Calculated properties

Task: estimate the DFT (PBEsol) result for AgPbAsO4 (space group P-1).
Answer: lowest optical phonon at the zone centre (negative if imaginary) 46.19 cm⁻¹, mean electronic relative permittivity 5.022 and long-wavelength refractive index (mean over directions) 2.241

Q: What does Hartree-Fock give for AgAlO2 (space group P63/mmc)?
A: The theoretical smallest direct gap is 11.91 eV.

Q: What does r2SCAN meta-GGA give for W3Ti intermetallic (space group No. 223)?
A: The bulk modulus is 257 GPa.

Task: estimate the r2SCAN meta-GGA result for AlHfZn intermetallic (space group No. 107).
Answer: density of states within about 0.2 eV of the Fermi level 0.484 states/eV per atom, mean Fermi velocity 5.446 10⁵ m/s, Drude plasma energy (mean over directions) 5.128 eV, Drude plasma energy (in the basal plane) 5.796 eV, Drude plasma energy (along c) 3.418 eV and resistivity times mean free path, ρλ (mean over directions) 11.90 10⁻¹⁶ Ω m²

Q: What does HSE06 hybrid DFT give for Nb3Ta2Mo (space group Amm2)?
A: The density of states within about 0.2 eV of the Fermi level is 0.946 states/eV per atom.

Q: What does HSE06 hybrid DFT give for ordered Mg0.2Zn0.8Se0.2Te0.8 (space group No. 160) (at p = 4 GPa)?
A: The theoretical smallest direct gap is 1.842 eV.

Task: estimate the DD-r2SCANH result for InVO4 (space group Cmcm).
Answer: theoretical band gap 5.88 eV

Q: What does vdW-DF2 give for Ag4Zr2Se3S3 (space group Cm)?
A: The volume is 26.9 Å³/atom.